First-principles data

Sc5Ru4Ge (P4/mmm) by r²SCAN -> wavelength (dip in reflectance) 460 nm, reflectance (dip in reflectance) 41 %